Crystal  Symmetry  Method  Calculated Eg^dir (with SOC) [eV]
GeO4Pt  P2/m  DFT-r2SCAN  0.72
CaCs2Hg2Se4  C2/m  r2SCAN+rVV10  1.31
CsCdAlSb2  Cmme  r2SCAN+rVV10  0.43
Bi4Cs6O9  P-1  DFT-r2SCAN  2.77
Ag2BaS2SiTe2  C2  r2SCAN+rVV10  0.99
Cs2Pb3S4  C2/c  r2SCAN+rVV10  1.50
Rb2S6ThU  P21/c  r2SCAN+rVV10  0.64
NaSn2SbBr8  P2/m  r2SCAN+rVV10  2.03
Cl6Cs2IrRb  Fm-3m  r2SCAN+rVV10  2.23
Ag2BiBr6Rb  R3  r2SCAN+rVV10  1.69
RbBiF6 (rubidium hexafluorobismuthate)  R-3  DFT-r2SCAN  3.99
AcGa2O6Sc  R-3  DFT-r2SCAN  3.83
HfS3Sn  P21/m  r2SCAN+rVV10  0.72
Ca2K2O6Po  C2/m  DFT-r2SCAN  2.42
AlGaHgS2Se2  C2  r2SCAN+rVV10  1.76
CaPbGa4O8  Imm2  DFT-r2SCAN  3.60